First-principles data

* MgMo2CN2 [R-3m]: r2SCAN meta-GGA volume per atom 9.8 Å^3/atom
* ZrCaP2 [No. 166]: r2SCAN meta-GGA crystal density 3.77 g/cm³, ΔE vs. competing phases -62 meV atom⁻¹, energy of cohesion 5.12 eV atom⁻¹, N(EF) 0.11 per eV per atom
* Ca2C2Te [No. 166]: diffusion Monte Carlo on cohesion (with LDA's fixed nodes) DMC cohesive energy 5.11 eV atom⁻¹
* RuCrO4 [No. 109]: r2SCAN+U magnetization M 0.00 Bohr magnetons per atom
* AlInZnAs2Te [No. 8]: r2SCAN+rVV10 magnetization M 0.00 Bohr magnetons per atom
* Fe8B15C [No. 1], double counting: fixed, bands: pbesol, kelvin: 600: PBEsol+DMFT at 600 K with a fixed double counting smaller of the magnetic-ion shares of the valence and conduction band edge states in DMFT, taken as 0 when no gap exists or a wide band sets it 0.00 %
* Sn2AgHf [No. 5]: r2SCAN meta-GGA crystal density 10.23 g/cm³, ΔE vs. competing phases 42 meV atom⁻¹, energy of cohesion 4.09 eV atom⁻¹, N(EF) 0.39 per eV per atom
* CuSi3 [No. 63]: r2SCAN meta-GGA magnetization M 0.00 Bohr magnetons per atom
* Ba3Ta4TcO15 [P4/mbm]: r2SCAN meta-GGA modulus of rigidity (G) 105 GPa, modulus of elasticity 264 GPa
* TlCd5O7H6F5 [No. 1]: r2SCAN+rVV10 volume per atom 11.3 Å^3/atom
* AlIn2FeO6 [No. 59]: r2SCAN+U compression modulus 197 GPa
* Cu2FeMg [No. 2]: r2SCAN meta-GGA volume per atom 13.6 Å^3/atom
* OsPaY [No. 62], (101) facet: r2SCAN meta-GGA work function φ 3.29 eV
* ScAlNb2Te6 [P-3m1]: r2SCAN+rVV10 (remark: the magnetic order is undecided) magnetization M 0.04 Bohr magnetons per atom
* GaSi [No. 216]: r2SCAN meta-GGA crystal density 3.70 g/cm³, ΔE vs. competing phases 322 meV atom⁻¹, energy of cohesion 3.43 eV atom⁻¹, N(EF) 0.56 per eV per atom
* Be19N12S [No. 194]: HSE06 hybrid DFT calculated energy gap 4.45 eV